Calculated properties

gaseous B(vinyl)Cl2⁻, doublet, anion of: dichloro(vinyl)borane | ωB97X-D3(BJ) | lowest Hirshfeld spin population (N_α − N_β) on one Cl atom 0.06 | maximum Hirshfeld atomic spin population for Cl 0.07
gaseous MoHCl4⁺, triplet, rearranged, cation of: tetrachlorohydridomolybdenum | ωB97X-D3(BJ) | lowest Hirshfeld spin population (N_α − N_β) on one Cl atom 0.05 | maximum Hirshfeld atomic spin population for Cl 0.13
gaseous TaFCl4⁻, doublet, anion of: tetrachlorofluorotantalum | ωB97X-D3(BJ) | lowest Hirshfeld spin population (N_α − N_β) on one Cl atom 0.05 | maximum Hirshfeld atomic spin population for Cl 0.06
gaseous CoHCl2⁺, quartet, rearranged, cation of: dichlorohydridocobalt | ωB97X-D3(BJ) | lowest Hirshfeld spin population (N_α − N_β) on one Cl atom 0.03 | maximum Hirshfeld atomic spin population for Cl 0.23
gaseous TiPhCl3⁻, doublet, anion of: trichloro(phenyl)titanium | ωB97X-D3(BJ) | lowest Hirshfeld spin population (N_α − N_β) on one Cl atom 0.01 | maximum Hirshfeld atomic spin population for Cl 0.03